When neutral V(Si) (next to 2 Mo, 3 Nb and 4 Pd) in MoNbPd2Si2 (space group Pmn2_1) (24-atom cell, from the pure elements) is calculated with PET-MAD-S 1.6 (machine-learned potential), the defect formation energy is 2.39 eV.